Computed values

* Sc2InN3 (space group Immm), neutral scandium monovacancy (V_Sc), calculated in a cell of 30 atoms: LDA (remark: doubtful) net μ_spin per cell 0.443 μ_B, highest spin magnetic moment among all atomic sites 0.058 μ_B
* InN, carbon incorporated on the nitrogen sublattice (C_N), with 25% carbon: GGA-PBEsol (remark: doubtful) net μ_spin per cell 0.122 μ_B, highest spin magnetic moment among all atomic sites 0.047 μ_B
* Ge5Si (space group P21), manganese incorporated on the silicon sublattice (Mn_Si), 1 out of 4: GGA-PBE net μ_spin per cell 3 μ_B, highest spin magnetic moment among all atomic sites 3.126 μ_B
* K2NiF4-type Sr2MnO4, neutral manganese monovacancy (V_Mn), calculated in a cell of 28 atoms: PW91 (remark: doubtful) net μ_spin per cell 0.273 μ_B, highest spin magnetic moment among all atomic sites 2.316 μ_B
* 6H-SiC, antimony incorporated on the silicon sublattice (Sb_Si) (site 2 of 3), 1 out of 24: LDA (remark: doubtful) net μ_spin per cell 0.000 μ_B, highest spin magnetic moment among all atomic sites 0.000 μ_B
* Si5C3 (space group P-43m), manganese incorporated on the silicon sublattice (Mn_Si) (next to 4 Si), 1 out of 20: LAK (remark: doubtful: the moment doesn't fit the electron count, so bands are partly filled on this k-mesh) net μ_spin per cell 1.963 μ_B, highest spin magnetic moment among all atomic sites 2.415 μ_B
* ZrHf3O8 (space group P-4m2), niobium incorporated on the hafnium sublattice (Nb_Hf) (site 1 of 2), 1 out of 6: GGA-PBE (remark: doubtful: the moment doesn't fit the electron count, so bands are partly filled on this k-mesh) net μ_spin per cell 0.875 μ_B, highest spin magnetic moment among all atomic sites 0.635 μ_B
* SnPtS4 (space group P-3m1), iodine incorporated on the sulfur sublattice (I_S) (next to 3 Pt), 1 out of 16: r2SCAN+D3(BJ) (remark: doubtful: the moment doesn't fit the electron count, so bands are partly filled on this k-mesh) net μ_spin per cell 0.813 μ_B, highest spin magnetic moment among all atomic sites 0.163 μ_B
* vacancy-ordered double perovskite Rb2SnBr6 (space group Fm-3m), Te substituting for Br, 16.7% Te: revPBE net μ_spin per cell 1 μ_B, highest spin magnetic moment among all atomic sites 0.816 μ_B
* α-cristobalite SiO2, neutral interstitial hydrogen atom (H_i), calculated in a cell of 24 atoms: GGA-PBE net μ_spin per cell 1 μ_B, highest spin magnetic moment among all atomic sites 0.380 μ_B
* SiGe5N8 (space group Pm), neutral germanium monovacancy (V_Ge) (site 2 of 5), calculated in a cell of 28 atoms: GGA-PBEsol (remark: doubtful: the moment doesn't fit the electron count, so bands are partly filled on this k-mesh) net μ_spin per cell 3.676 μ_B, highest spin magnetic moment among all atomic sites 0.707 μ_B
* willemite-II Si3N4 (space group I-43d), oxygen incorporated on the nitrogen sublattice (O_N), 1 out of 16: GGA-PBEsol (remark: doubtful) net μ_spin per cell 0.168 μ_B, highest spin magnetic moment among all atomic sites 0.008 μ_B
* K6MnSe4 (space group P63mc), neutral Se vacancy (7-fold site), 44-atom cell: GGA-PBE net μ_spin per cell 20 μ_B, highest spin magnetic moment among all atomic sites 4.756 μ_B
* ScAlN2 (space group R3m), neutral Sc vacancy, 28-atom cell: GGA-PBE net μ_spin per cell 3.001 μ_B, highest spin magnetic moment among all atomic sites 0.507 μ_B
* ZnGaAlO4 (space group Imma), neutral zinc-on-aluminum antisite defect (Zn_Al), calculated in a cell of 28 atoms: mBJ net μ_spin per cell 1 μ_B, highest spin magnetic moment among all atomic sites 0.157 μ_B
* SnSi5N8 (space group R-3m), neutral nitrogen monovacancy (V_N) (next to 4 Si), calculated in a cell of 28 atoms: GGA-PBEsol (remark: doubtful: the moment doesn't fit the electron count, so bands are partly filled on this k-mesh) net μ_spin per cell 0.614 μ_B, highest spin magnetic moment among all atomic sites 0.110 μ_B
* Sc2PbSnO6 (space group R3), neutral scandium monovacancy (V_Sc) (site 2 of 2), calculated in a cell of 30 atoms: rVV10 net μ_spin per cell 0.911 μ_B, highest spin magnetic moment among all atomic sites 0.193 μ_B
* CoAl2O4 (space group Fd-3m), neutral cobalt-on-aluminum antisite defect (Co_Al), calculated in a cell of 28 atoms: GGA-PBEsol net μ_spin per cell 0.001 μ_B, highest spin magnetic moment among all atomic sites 2.494 μ_B
* Bi2O2Se (space group I4/mmm), antimony incorporated on the selenium sublattice (Sb_Se), 1 out of 5: GGA-PBE (remark: doubtful) net μ_spin per cell 0.996 μ_B, highest spin magnetic moment among all atomic sites 0.182 μ_B
* double perovskite Ba2MgWO6 (space group Fm-3m), neutral Ba vacancy, 30-atom cell: GGA-PBEsol (remark: doubtful) net μ_spin per cell 1.996 μ_B, highest spin magnetic moment among all atomic sites 0.163 μ_B
* MnTe (space group P-3m1), neutral Te interstitial, 36-atom cell: HSE03 net μ_spin per cell 0.652 μ_B, highest spin magnetic moment among all atomic sites 4.330 μ_B
* Sn2GeSi3N8 (space group Pm), neutral nitrogen monovacancy (V_N) (site 1 of 8), calculated in a cell of 28 atoms: GGA-PBEsol (remark: doubtful: the moment doesn't fit the electron count, so bands are partly filled on this k-mesh) net μ_spin per cell 0.791 μ_B, highest spin magnetic moment among all atomic sites 0.123 μ_B
* SnSiO4 (space group P-421m), nitrogen incorporated on the oxygen sublattice (N_O) (4-fold site), with 12.5% nitrogen: GGA-PBEsol net μ_spin per cell 1 μ_B
* Na4TiP2O9 (space group Cmme), cadmium incorporated on the sodium sublattice (Cd_Na) (site 1 of 3), 1 out of 8: GGA-PBEsol (remark: doubtful) net μ_spin per cell 0.926 μ_B, highest spin magnetic moment among all atomic sites 0.312 μ_B
* GaAlO3 (space group R32), neutral gallium monovacancy (V_Ga), calculated in a cell of 40 atoms: BLYP net μ_spin per cell 3 μ_B, highest spin magnetic moment among all atomic sites 0.468 μ_B
* Ca2GeO4 (space group P21/c), chlorine incorporated on the oxygen sublattice (Cl_O) (site 2 of 4), 1 out of 16: GGA-PBEsol net μ_spin per cell 1 μ_B, highest spin magnetic moment among all atomic sites 0.131 μ_B
* NbNiSi (space group F-43m), manganese incorporated on the niobium sublattice (Mn_Nb), 1 out of 8: GGA-PBEsol net μ_spin per cell 5.167 μ_B, highest spin magnetic moment among all atomic sites 3.584 μ_B
* HfS3, As substituting for S (4-fold site) in a sheet, 4.17% As: GGA-PBEsol (remark: doubtful: the moment doesn't fit the electron count, so bands are partly filled on this k-mesh) net μ_spin per cell 0.556 μ_B, highest spin magnetic moment among all atomic sites 0.096 μ_B
* GeSi3 (space group P3m1), arsenic incorporated on the germanium sublattice (As_Ge) (next to 1 Ge and 3 Si), 1 out of 9: PBE0 (remark: doubtful) net μ_spin per cell 0.500 μ_B, highest spin magnetic moment among all atomic sites 0.020 μ_B
* InGa2AlAs4 (space group P3m1), neutral As vacancy (next to 3 Ga and 1 In), 32-atom cell: PBE0 (remark: doubtful) net μ_spin per cell 0.500 μ_B, highest spin magnetic moment among all atomic sites 0.065 μ_B
* ReAg2Cl6 (space group R-3), neutral interstitial oxygen atom (O_i), calculated in a cell of 36 atoms: r2SCAN+rVV10 (remark: not the ground state) net μ_spin per cell 10 μ_B, highest spin magnetic moment among all atomic sites 1.809 μ_B
* TiSiC2 (space group P3m1), phosphorus incorporated on the carbon sublattice (P_C) (site 6 of 6), 1 out of 18: r²SCAN (remark: doubtful) net μ_spin per cell 0.013 μ_B, highest spin magnetic moment among all atomic sites 0.006 μ_B